With PET-OMAD-S+D3(BJ) (machine-learned potential), we obtain for MgSc2HfO6 (R-3) a Hill shear modulus of 78.50 GPa, a Hill-averaged Young's modulus of 195.3 GPa, an elastic stiffness c11 of 356.2 GPa, an elastic stiffness c12 of 130.4 GPa, an elastic stiffness c13 of 50.58 GPa and an elastic stiffness c33 of 134.3 GPa.
Calculations on MgSc2GeO6 (R-3) with PET-OMat-S (machine-learned potential) yield a Hill shear modulus of 78.41 GPa, a Hill-averaged Young's modulus of 196.3 GPa, an elastic stiffness c11 of 284.1 GPa, an elastic stiffness c12 of 110.1 GPa, an elastic stiffness c13 of 51.06 GPa and an elastic stiffness c33 of 218.2 GPa.
With PET-OMAD-S (machine-learned potential), we obtain for alpha-AlF<sub>3</sub> a Hill shear modulus of 57.18 GPa, a Hill-averaged Young's modulus of 111.9 GPa, an elastic stiffness c11 of 101.8 GPa, an elastic stiffness c12 of -42.74 GPa, an elastic stiffness c13 of 25.39 GPa and an elastic stiffness c33 of 158.9 GPa.
Calculations on orthorhombic Al<sub>2</sub>Ga<sub>3</sub>BP<sub>6</sub> (Pmm2, No. 25) with GFN1-xTB (tight binding) yield a Hill shear modulus of 41.86 GPa, a Hill-averaged Young's modulus of 106.8 GPa, an isotropic Poisson ratio (VRH) of 0.276, an empirically estimated Vickers hardness of 6.321 GPa, a polycrystalline longitudinal sound velocity of 6.568 km/s and a S-wave velocity of the polycrystalline material of 3.653 km/s.
With DFT-PBEsol, we obtain for LiOsCl6 (P-1) a Hill shear modulus of 11.41 GPa, a Hill-averaged Young's modulus of 28.33 GPa, a highest Γ-point phonon frequency of the simulation cell of 372.8 cm-1, a highest spin magnetic moment among all atomic sites of 1.485 μ_B, an isotropic Poisson ratio (VRH) of 0.242 and a polycrystalline longitudinal sound velocity of 2.922 km/s.
With MACE-MPA-0 (machine-learned potential), we obtain for orthorhombic LiSc<sub>2</sub>O<sub>3</sub>H (Immm, No. 71) a Hill shear modulus of 101.6 GPa, a Hill-averaged Young's modulus of 245.9 GPa, an isotropic Poisson ratio (VRH) of 0.210, a polycrystalline longitudinal sound velocity of 8.368 km/s, a S-wave velocity of the polycrystalline material of 5.069 km/s and an elastic Debye temperature θ<sub>D</sub> of 809.5 K.
With DFT-PBEsol, we obtain for trigonal Cd<sub>5</sub>HgS<sub>4</sub>Te<sub>2</sub> (P3m1, No. 156) a Hill shear modulus of 14.86 GPa, a Hill-averaged Young's modulus of 40.69 GPa, an elastic stiffness c11 of 72.53 GPa, an elastic stiffness c12 of 43.82 GPa, an elastic stiffness c13 of 37.15 GPa and an elastic stiffness c33 of 84.15 GPa.
Calculations on monoclinic Ta<sub>8</sub>Zr<sub>3</sub>Nb (C2/m, No. 12) with PET-OMAD-S (machine-learned potential) yield a Hill shear modulus of 20.38 GPa, a Hill-averaged Young's modulus of 58.20 GPa, a highest Γ-point phonon frequency of the simulation cell of 166.2 cm-1, an energy relative to the composition-weighted average of Ta<sub>2</sub>Nb and Ta<sub>2</sub>Zr in their I4/mmm forms of 13.98 meV/atom, an isotropic Poisson ratio (VRH) of 0.428 and a polycrystalline longitudinal sound velocity of 3.459 km/s.
Calculations on hexagonal AuZn<sub>5</sub> (P-62m, No. 189) with MACE-MPA-0 (machine-learned potential) yield a Hill shear modulus of 24.49 GPa, a Hill-averaged Young's modulus of 67.15 GPa, an elastic stiffness c11 of 124.6 GPa, an elastic stiffness c12 of 69.18 GPa, an elastic stiffness c13 of 76.51 GPa and an elastic stiffness c33 of 94.65 GPa.
With r2SCAN+rVV10, we obtain for trigonal Hf<sub>2</sub>WSe<sub>4</sub>Te<sub>2</sub> (P3m1, No. 156) a Hill shear modulus of 24.55 GPa, a Hill-averaged Young's modulus of 59.21 GPa, an elastic stiffness c11 of 106.5 GPa, an elastic stiffness c12 of 18.40 GPa, an elastic stiffness c13 of 11.69 GPa and an elastic stiffness c33 of 39.64 GPa.
With SevenNet-l3i5 (machine-learned potential), we obtain for rhombohedral Mo<sub>2</sub>Si<sub>3</sub>C<sub>5</sub> (R3m, No. 160) a Hill shear modulus of 74.65 GPa, a Hill-averaged Young's modulus of 201.6 GPa, an elastic stiffness c11 of 367.6 GPa, an elastic stiffness c12 of 173.6 GPa, an elastic stiffness c13 of 131.7 GPa and an elastic stiffness c33 of 409.6 GPa.
Calculations on rhombohedral Ga<sub>4</sub>BP<sub>4</sub>Sb (R3m, No. 160) with PET-OMAD-S (machine-learned potential) yield a Hill shear modulus of 38.20 GPa, a Hill-averaged Young's modulus of 98.69 GPa, an elastic stiffness c11 of 123.0 GPa, an elastic stiffness c12 of 51.63 GPa, an elastic stiffness c13 of 49.34 GPa and an elastic stiffness c33 of 169.7 GPa.
With SevenNet-0 (machine-learned potential), we obtain for orthorhombic Lu<sub>2</sub>MnNi<sub>3</sub>Ge<sub>4</sub> (C222, No. 21) a Hill shear modulus of 30.45 GPa, a Hill-averaged Young's modulus of 84.07 GPa, a highest Γ-point phonon frequency of the simulation cell of 275.4 cm-1, an energy relative to the composition-weighted average of LuMn<sub>2</sub>Ge<sub>2</sub> and LuNi<sub>2</sub>Ge<sub>2</sub> in their I4/mmm forms of 2.907 meV/atom, an isotropic Poisson ratio (VRH) of 0.380 and a polycrystalline longitudinal sound velocity of 4.164 km/s.
Calculations on Mg6CdZn (I4/mmm) with PET-OMat-S (machine-learned potential) yield a Hill shear modulus of 14.13 GPa, a Hill-averaged Young's modulus of 37.55 GPa, an elastic stiffness c11 of 62.11 GPa, an elastic stiffness c12 of 16.47 GPa, an elastic stiffness c13 of 33.28 GPa and an elastic stiffness c33 of 39.36 GPa.
Calculations on trigonal SrMgAg<sub>2</sub>Si<sub>2</sub> (P-3m1, No. 164) with PET-OMat-S (machine-learned potential) yield a Hill shear modulus of 26.14 GPa, a Hill-averaged Young's modulus of 68.32 GPa, an elastic stiffness c11 of 121.5 GPa, an elastic stiffness c12 of 52.05 GPa, an elastic stiffness c13 of 29.88 GPa and an elastic stiffness c33 of 81.75 GPa.
With PET-OMAD-S (machine-learned potential), we obtain for tetragonal Sc<sub>2</sub>HfIn<sub>3</sub> (P4/mmm, No. 123) a Hill shear modulus of 42.19 GPa, a Hill-averaged Young's modulus of 107.4 GPa, an elastic stiffness c11 of 122.3 GPa, an elastic stiffness c12 of 47.01 GPa, an elastic stiffness c13 of 63.38 GPa and an elastic stiffness c33 of 116.8 GPa.